DFT results

gaseous SnEt, name: ethyltin; ωB97M-V//ωB97X-D3(BJ); Sn 5p character of the orbital vacated on vertical ionization: 96 %; hole-orbital RMS radius (vertical ionisation): 1.9 Å
a-In–Ga–Zn–O with cation ratio In:Ga:Zn = 3:1:1, O atom (neighbours Ga at 1.87 Å (which has 4 O), Ga at 1.91 Å (4 O), In at 2.22 Å (6 O), In at 2.46 Å (6 O); 2.22 Å from the defect) at an O vacancy (charge +2; the missing O was bonded to 1 In and 2 Ga; nearest metals Ga at 2.0 Å, In at 2.1 Å, Ga at 2.3 Å, Zn at 2.7 Å and In at 3.4 Å), 1 eV broadening, energy scale calibrated to ZnO's measured peak; r²SCAN with a full core hole (remark: such values missed their lab check; a learned potential made the glass); oxygen K-edge XAS onset (0.25 Mb cross-section threshold): 532.68 eV; intensity-weighted mean energy of the O K-edge absorption (528–548 eV): 538.36 eV; E_peak (O K-edge XAS, peak 1 of 2): 535.0 eV; energy of the 2nd of 2 peaks in the O K-edge XANES: 538.7 eV
gaseous WO2Me2, name: dimethyldioxotungsten; PBE0-D3(BJ)//ωB97X-D3(BJ) (remark: not checked against measurements); ionisation energy (vertical): 10.71 eV; adiabatic IE: 10.37 eV; vertical EA: 0.69 eV; adiabatic electron affinity (AEA): 1.13 eV; vertical detachment energy of the anion: 1.85 eV
polar dissociation of an isolated SiH2Cl2 molecule to SiH2Cl⁺ and Cl⁻ by electron impact; PBE0-D3(BJ)//ωB97X-D3(BJ) (remark: not checked against measurements); thermochemical threshold at 0 K: 9.07 eV